{"formula": "PdIn₂Ga₃", "sg": "P6₃/mmc, No. 194", "xc": "DFT (r2SCAN)", "color coordinate L*": 93, "colour parameter a*": -1, "CIELAB yellow-blue coordinate b*": 2, "CIELAB chroma": 2}
{"formula": "BaMg2PtZn", "sg": "I4mm", "xc": "DFT (r2SCAN)", "color coordinate L*": 84, "colour parameter a*": 0.00, "CIELAB yellow-blue coordinate b*": 9, "CIELAB chroma": 9}
{"formula": "YAu₂Zn₂Ga₂", "sg": "R-3m, No. 166", "xc": "DFT (r2SCAN)", "color coordinate L*": 76, "colour parameter a*": 4, "CIELAB yellow-blue coordinate b*": 2, "CIELAB chroma": 4}
{"formula": "TiVGa2", "sg": "P4/mmm", "xc": "DFT (r2SCAN)", "color coordinate L*": 75, "colour parameter a*": 1, "CIELAB yellow-blue coordinate b*": 1, "CIELAB chroma": 1}
{"formula": "VPd₃Pt₂", "sg": "Cmmm, No. 65", "xc": "DFT (r2SCAN)", "color coordinate L*": 86, "colour parameter a*": 0.00, "CIELAB yellow-blue coordinate b*": 0.00, "CIELAB chroma": 0.00}
{"formula": "CsCl-type ScPd", "xc": "DFT (r2SCAN)", "color coordinate L*": 71, "colour parameter a*": 9, "CIELAB yellow-blue coordinate b*": 27, "CIELAB chroma": 29}
{"formula": "LaZn₂Ge₂", "sg": "I4/mmm, No. 139", "xc": "DFT (r2SCAN)", "color coordinate L*": 82, "colour parameter a*": 1, "CIELAB yellow-blue coordinate b*": 3, "CIELAB chroma": 3}
{"formula": "Y8GaP3Te4", "sg": "R-3m", "xc": "r²SCAN+rVV10", "color coordinate L*": 58, "colour parameter a*": 0.00, "CIELAB yellow-blue coordinate b*": -8, "CIELAB chroma": 8}
{"formula": "AuGe₂S₂", "sg": "C2/m, No. 12", "xc": "r²SCAN+rVV10", "color coordinate L*": 67, "colour parameter a*": -1, "CIELAB yellow-blue coordinate b*": 0.00, "CIELAB chroma": 1}
{"formula": "Ag₄Au₃", "sg": "Immm, No. 71", "xc": "DFT (r2SCAN)", "color coordinate L*": 95, "colour parameter a*": -10, "CIELAB yellow-blue coordinate b*": 35, "CIELAB chroma": 36}
{"formula": "Mg₃CuAg₂", "sg": "P4/mmm, No. 123", "xc": "DFT (r2SCAN)", "color coordinate L*": 91, "colour parameter a*": -5, "CIELAB yellow-blue coordinate b*": -2, "CIELAB chroma": 5}
{"formula": "ScRh₄ZnAl₂", "sg": "P4/mmm, No. 123", "xc": "DFT (r2SCAN)", "color coordinate L*": 77, "colour parameter a*": -5, "CIELAB yellow-blue coordinate b*": 6, "CIELAB chroma": 8}
{"formula": "Ti2Rh2In3", "sg": "R-3m", "xc": "DFT (r2SCAN)", "color coordinate L*": 74, "colour parameter a*": 3, "CIELAB yellow-blue coordinate b*": -1, "CIELAB chroma": 3}
{"formula": "BaCu4Al8", "sg": "I4/mmm", "xc": "DFT (r2SCAN)", "color coordinate L*": 85, "colour parameter a*": 0.00, "CIELAB yellow-blue coordinate b*": -4, "CIELAB chroma": 4}
{"formula": "Ca₂YZrAs₄", "sg": "P2/m, No. 10", "xc": "DFT (r2SCAN)", "color coordinate L*": 67, "colour parameter a*": -4, "CIELAB yellow-blue coordinate b*": 13, "CIELAB chroma": 14}
{"formula": "Zr₂P", "sg": "Pnma, No. 62", "xc": "DFT (r2SCAN)", "color coordinate L*": 76, "colour parameter a*": 2, "CIELAB yellow-blue coordinate b*": 4, "CIELAB chroma": 5}
{"formula": "ordered BaAg₂Sn₁.₅Ge₀.₅", "sg": "P-4m2, No. 115", "xc": "DFT (r2SCAN)", "color coordinate L*": 72, "colour parameter a*": 12, "CIELAB yellow-blue coordinate b*": 5, "CIELAB chroma": 13}
{"formula": "Sr₃Cu₄Sn₄", "sg": "I-43m, No. 217", "xc": "DFT (r2SCAN)", "color coordinate L*": 79, "colour parameter a*": 1, "CIELAB yellow-blue coordinate b*": 5, "CIELAB chroma": 5}
{"formula": "V₈Ga", "sg": "Fmmm, No. 69", "xc": "DFT (r2SCAN)", "color coordinate L*": 79, "colour parameter a*": 2, "CIELAB yellow-blue coordinate b*": 1, "CIELAB chroma": 3}
{"formula": "Sc₂Zn₃Al₃", "sg": "Pmmm, No. 47", "xc": "DFT (r2SCAN)", "color coordinate L*": 80, "colour parameter a*": -3, "CIELAB yellow-blue coordinate b*": 2, "CIELAB chroma": 3}
{"formula": "YPd₂Sn", "sg": "P6₃/mmc, No. 194", "xc": "DFT (r2SCAN)", "color coordinate L*": 64, "colour parameter a*": 28, "CIELAB yellow-blue coordinate b*": -1, "CIELAB chroma": 28}
{"formula": "MgNi3Si2", "sg": "P6/mmm", "xc": "DFT (r2SCAN)", "color coordinate L*": 81, "colour parameter a*": -1, "CIELAB yellow-blue coordinate b*": 11, "CIELAB chroma": 11}
{"formula": "Y₅Sb₄Te", "sg": "I4/mmm, No. 139", "xc": "r²SCAN+rVV10", "color coordinate L*": 68, "colour parameter a*": 0.00, "CIELAB yellow-blue coordinate b*": 1, "CIELAB chroma": 1}
{"formula": "WCo₂RuP₄", "sg": "P-6m2, No. 187", "xc": "DFT (r2SCAN)", "color coordinate L*": 76, "colour parameter a*": 4, "CIELAB yellow-blue coordinate b*": 3, "CIELAB chroma": 5}
{"formula": "Mn₂VSn", "sg": "Fm-3m, No. 225", "xc": "DFT (r2SCAN)", "color coordinate L*": 78, "colour parameter a*": 4, "CIELAB yellow-blue coordinate b*": 1, "CIELAB chroma": 4}
{"formula": "Zr4Ni2N", "sg": "Fd-3m", "xc": "DFT (r2SCAN)", "color coordinate L*": 74, "colour parameter a*": 1, "CIELAB yellow-blue coordinate b*": -4, "CIELAB chroma": 4}
{"formula": "VMn₂Fe", "sg": "F-43m, No. 216", "xc": "DFT (r2SCAN)", "color coordinate L*": 76, "colour parameter a*": 0.00, "CIELAB yellow-blue coordinate b*": 0.00, "CIELAB chroma": 0.00}
{"formula": "trigonal IrTe₂", "xc": "r²SCAN+rVV10", "color coordinate L*": 72, "colour parameter a*": 1, "CIELAB yellow-blue coordinate b*": -6, "CIELAB chroma": 6}
{"formula": "MgIr5", "sg": "R32", "xc": "DFT (r2SCAN)", "color coordinate L*": 84, "colour parameter a*": -1, "CIELAB yellow-blue coordinate b*": 0.00, "CIELAB chroma": 1}
{"formula": "Ta₄NbIn", "sg": "C2/m, No. 12", "xc": "DFT (r2SCAN)", "color coordinate L*": 79, "colour parameter a*": 1, "CIELAB yellow-blue coordinate b*": 2, "CIELAB chroma": 2}
{"formula": "BaPdAs", "sg": "I41md", "xc": "r²SCAN+rVV10", "color coordinate L*": 68, "colour parameter a*": -3, "CIELAB yellow-blue coordinate b*": 10, "CIELAB chroma": 11}
{"formula": "MnPd₂Cu", "sg": "P4/mmm, No. 123", "xc": "DFT (r2SCAN)", "color coordinate L*": 82, "colour parameter a*": 0.00, "CIELAB yellow-blue coordinate b*": -1, "CIELAB chroma": 1}